Computed values

| Crystal | Symmetry | Method | Shortest distance between two atoms [Å] |
|---|---|---|---|
| In2AlAs3 | C2 | HSE06 hybrid DFT | 2.473 |
| Rb2Cd2OSe2 | C2/m | HSE06 hybrid DFT | 2.111 |